Y2CoIr2Pd [C2/m]; DFT (PBEsol) (remark: not the ground state); D(E) averaged from about 0.2 eV below to about 0.2 eV above E_F: 0.950 states/eV per atom; electron spin polarization in an energy window around E_F: -16.52 %; highest spin moment of any atom: 1.131 μB
Cd2Pb2SnSe5 [I4/mmm], at 4 GPa; DFT (PBEsol); D(E) averaged from about 0.2 eV below to about 0.2 eV above E_F: 0.154 states/eV per atom
Ge₂NiPd₂W [P4̄m2], under 6 GPa pressure; DFT (PBEsol); D(E) averaged from about 0.2 eV below to about 0.2 eV above E_F: 1.008 states/eV per atom
BiTiZr₂ [Cmcm], uniaxial [001] strain of -2.25%; r2SCAN meta-GGA; D(E) averaged from about 0.2 eV below to about 0.2 eV above E_F: 1.008 states/eV per atom
CoNiPtRh [Pmmm]; DFT (PBEsol); D(E) averaged from about 0.2 eV below to about 0.2 eV above E_F: 1.264 states/eV per atom; mean carrier speed at the Fermi energy: 3.147 10⁵ m/s; electron spin polarization in an energy window around E_F: -30.35 %; highest spin moment of any atom: 1.874 μB
CrNi₂Te₄ [C2/m]; AM05; D(E) averaged from about 0.2 eV below to about 0.2 eV above E_F: 0.659 states/eV per atom; electron spin polarization in an energy window around E_F: 1.24 %; highest spin moment of any atom: 2.566 μB
LaTiP2 [R-3m]; DFT-LDA; D(E) averaged from about 0.2 eV below to about 0.2 eV above E_F: 0.548 states/eV per atom; mean carrier speed at the Fermi energy: 4.143 10⁵ m/s
Fe₄HgTa [F4̄3m], cell parameters taken from TaFe₄Zn; DFT-LDA; D(E) averaged from about 0.2 eV below to about 0.2 eV above E_F: 0.917 states/eV per atom; electron spin polarization in an energy window around E_F: -31.83 %; highest spin moment of any atom: 1.291 μB
InMn₅ [Cmmm], uniaxial [010] strain of +2%; r2SCAN meta-GGA (remark: doubtful: it relaxed to a cell whose proportions differ from the given one's by over 8%); D(E) averaged from about 0.2 eV below to about 0.2 eV above E_F: 0.526 states/eV per atom; electron spin polarization in an energy window around E_F: -27.23 %; highest spin moment of any atom: 4.072 μB; total energy per atom referenced to zero strain: 1.058 meV per atom; uniaxial stress σ (positive in tension): 1.074 GPa
Ti6NiS2 [P-62m]; rMS-RPBEl; D(E) averaged from about 0.2 eV below to about 0.2 eV above E_F: 0.507 states/eV per atom
WRu [P4/nmm]; LDA+SOC; D(E) averaged from about 0.2 eV below to about 0.2 eV above E_F: 1.159 states/eV per atom; mean carrier speed at the Fermi energy: 3.853 10⁵ m/s
Nb₃Ru₅Ti₂ [P4/mmm], strained +4.5% in shear between [001] and [110]; AM05; D(E) averaged from about 0.2 eV below to about 0.2 eV above E_F: 0.923 states/eV per atom
ScPt2Co [P4/mmm]; DFT (PBEsol); D(E) averaged from about 0.2 eV below to about 0.2 eV above E_F: 0.898 states/eV per atom; mean carrier speed at the Fermi energy: 2.704 10⁵ m/s; electron spin polarization in an energy window around E_F: -70.98 %; highest spin moment of any atom: 1.470 μB
Al₂CoPt₂ [Imm2], cell parameters taken from CoAg₂Al₂; mBEEF; D(E) averaged from about 0.2 eV below to about 0.2 eV above E_F: 0.409 states/eV per atom; electron spin polarization in an energy window around E_F: -27.74 %; highest spin moment of any atom: 1.638 μB
N₂NbTa₃Zr₂ [P4mm], (001)-plane biaxial strain: -1.6%; HSE06 hybrid DFT; D(E) averaged from about 0.2 eV below to about 0.2 eV above E_F: 0.440 states/eV per atom
Co₃GeSi [Cmcm], under biaxial strain of -2.4% in the (001) plane, other dimensions fixed; AM05; D(E) averaged from about 0.2 eV below to about 0.2 eV above E_F: 0.605 states/eV per atom; electron spin polarization in an energy window around E_F: -13.08 %; highest spin moment of any atom: 0.561 μB
CuLaPdZn [R3m], under biaxial strain of -1.5% in the (0001) plane, other dimensions fixed; r2SCAN meta-GGA; D(E) averaged from about 0.2 eV below to about 0.2 eV above E_F: 0.572 states/eV per atom; mean carrier speed at the Fermi energy: 5.176 10⁵ m/s; total energy per atom referenced to zero strain: 5.608 meV per atom; average in-plane stress (tensile positive): -3.111 GPa
AlNZr₃ [Cmcm], uniaxial [010] strain of +2%; r²SCAN+rVV10; D(E) averaged from about 0.2 eV below to about 0.2 eV above E_F: 0.538 states/eV per atom; total energy per atom referenced to zero strain: 3.697 meV per atom; uniaxial stress σ (positive in tension): 3.340 GPa
Al₃CoNi₂ [P3̄m1]; r2SCAN meta-GGA; D(E) averaged from about 0.2 eV below to about 0.2 eV above E_F: 0.644 states/eV per atom; polycrystalline shear modulus in the Voigt-Reuss-Hill approximation: 68.27 GPa; VRH-averaged elastic modulus E: 182.1 GPa; C11: 333.9 GPa; C12: 127.6 GPa; C13: 87.02 GPa
FeIrNb₄Ta₂ [Pm], cell parameters taken from Ta₂V₄FeIr; DFT (PBEsol); D(E) averaged from about 0.2 eV below to about 0.2 eV above E_F: 0.703 states/eV per atom
GeRbTe₂ [I4/mcm]; DFT (PBEsol); D(E) averaged from about 0.2 eV below to about 0.2 eV above E_F: 0.277 states/eV per atom
Au₂InSb [P4/mmm], ε = +1% along [100], all other strain components zero; DFT-LDA; D(E) averaged from about 0.2 eV below to about 0.2 eV above E_F: 0.388 states/eV per atom; mean carrier speed at the Fermi energy: 10.80 10⁵ m/s; total energy per atom referenced to zero strain: 1.007 meV per atom; uniaxial stress σ (positive in tension): 1.238 GPa
Hf₆Pb₂Rh [P6̄2m], uniaxial [0001] strain of +1%; r²SCAN-L; D(E) averaged from about 0.2 eV below to about 0.2 eV above E_F: 0.788 states/eV per atom
IrNi₂Si₄V₂ [P3m1], ε = +2% along [0001], all other strain components zero; DFT (PBEsol); D(E) averaged from about 0.2 eV below to about 0.2 eV above E_F: 0.566 states/eV per atom; electron spin polarization in an energy window around E_F: 37.90 %; highest spin moment of any atom: 0.602 μB; total energy per atom referenced to zero strain: 4.879 meV per atom; uniaxial stress σ (positive in tension): 5.536 GPa
NiS₂ [P6₃mc]; r²SCAN+D3(BJ); D(E) averaged from about 0.2 eV below to about 0.2 eV above E_F: 0.307 states/eV per atom
AlSb [Cmcm]; DFT (PBEsol); D(E) averaged from about 0.2 eV below to about 0.2 eV above E_F: 0.334 states/eV per atom; mean carrier speed at the Fermi energy: 8.460 10⁵ m/s
Au₃Cd [I4/mmm], uniaxial [110] strain of -2%; r2SCAN meta-GGA; D(E) averaged from about 0.2 eV below to about 0.2 eV above E_F: 0.278 states/eV per atom; mean carrier speed at the Fermi energy: 13.67 10⁵ m/s; total energy per atom referenced to zero strain: 2.193 meV per atom; uniaxial stress σ (positive in tension): -1.822 GPa
TiPtTe4 [P2/m], at 1 GPa; r²SCAN+D3(BJ); D(E) averaged from about 0.2 eV below to about 0.2 eV above E_F: 0.516 states/eV per atom
AgAlInSc [Pmmm], uniaxial [010] strain of -0.75%; DFT (PBEsol); D(E) averaged from about 0.2 eV below to about 0.2 eV above E_F: 0.519 states/eV per atom; mean carrier speed at the Fermi energy: 6.140 10⁵ m/s; total energy per atom referenced to zero strain: 0.383 meV per atom; uniaxial stress σ (positive in tension): -0.783 GPa
CoCrF₆ [R3̄]; SOGGA11; D(E) averaged from about 0.2 eV below to about 0.2 eV above E_F: 1.002 states/eV per atom; electron spin polarization in an energy window around E_F: -100 %; highest spin moment of any atom: 2.897 μB
CrCuTe₂ [R3̄m]; r2SCAN meta-GGA; D(E) averaged from about 0.2 eV below to about 0.2 eV above E_F: 0.084 states/eV per atom; electron spin polarization in an energy window around E_F: 88.07 %; highest spin moment of any atom: 3.276 μB
W [Fd-3m], +1.5% biaxial strain in the (001) plane; DFT (PBEsol); D(E) averaged from about 0.2 eV below to about 0.2 eV above E_F: 1.306 states/eV per atom; total energy per atom referenced to zero strain: 3.389 meV per atom; average in-plane stress (tensile positive): 2.580 GPa